Calculated properties

PBEsol on r²SCAN+rVV10 geometries predicts that perovskite CaTiO3 with 1 In for Ti and 1 Nb for Ti in 8 formula units (lowest arrangement found, stress-free, space group P1, pseudocubic axes a ≤ b ≤ c) (remark: not checked against measurements) has an avg. O Born effective charge (BEC, aa component) of -2.93 e, a mean Born effective charge Z*_bb of O of -2.90 e and a mean Born effective charge Z*_cc of O of -2.87 e.
PBEsol on r²SCAN+rVV10 geometries predicts that Ruddlesden-Popper Sr5Ti4O13 with 2 La for Sr and 2 Sc for Ti in 2 formula units (lowest arrangement found, stress-free, space group P-1, the ideal Ruddlesden-Popper cell's axes a ≤ b) (remark: not checked against measurements) has an avg. O Born effective charge (BEC, aa component) of -2.96 e, a mean Born effective charge Z*_bb of O of -2.96 e and a mean Born effective charge Z*_cc of O of -2.87 e.
PBEsol on r²SCAN+rVV10 geometries gives perovskite-phase SrTiO3 with Bi occupying 4 of the Sr sites and Sc occupying 4 of the Ti sites in 8 formula units (Cc structure, single quasi-random supercell, no applied stress, pseudo-cubic axes a, b, c from shortest to longest) (remark: not checked against measurements) an avg. O Born effective charge (BEC, aa component) of -2.88 e, a mean Born effective charge Z*_bb of O of -2.79 e and a mean Born effective charge Z*_cc of O of -2.79 e.
PBEsol on r²SCAN+rVV10 geometries predicts that perovskite-structured PbTiO3 ((111) film, ε_biax = +2%, Cm, pseudocubic axes ordered a ≤ b ≤ c) (remark: not checked against measurements) has an avg. O Born effective charge (BEC, aa component) of -3.23 e, a mean Born effective charge Z*_bb of O of -3.23 e and a mean Born effective charge Z*_cc of O of -2.98 e.